DFT (r2SCAN) gives Sm4Fe3B6 in C2/m a mean Bader atomic volume of samarium of 19.8 Å^3, a mean Bader atomic volume of iron of 18.6 Å^3 and a mean Bader atomic volume of boron of 8.7 Å^3.
DFT (r2SCAN) gives Y2ScHf3N6 in C2/m a bare plasma frequency ωpl of 5.88 eV, an rms band velocity at the Fermi level of 8.71 ×10⁵ m/s, a product of resistivity and mean free path of 13.0 ×10⁻¹⁶ Ω m², a minimum plasma frequency of 5.57 eV, an ωp,max of 6.22 eV and a figure of merit ρλ along the optimal transport axis of 11.7 ×10⁻¹⁶ Ω m².
r2SCAN+SOC predicts that Cd2GaSbO6 in R3 has a r2SCAN Eg w/ SOC of 1.73 eV.
DFT (r2SCAN) predicts that VFeRhPd in P4mm has a net spin moment of 0.0 μB per atom.
DFT (r2SCAN) predicts that Dy2Fe2Si2C in C2/m has an occupied C 2p band centre relative to EF of -3.76 eV.
r2SCAN+rVV10 predicts that AgPtH2Cl8 in C2/m has a CBM effective mass of 2.60 mₑ.
DFT (r2SCAN) gives YPd3Al2 in P6/mmm a resistivity–mean free path product along the worst axis of 17.9 ×10⁻¹⁶ Ω m².
DFT (r2SCAN) gives K2VS2F in P-3m1 a μ_0M_s of 0.19 T.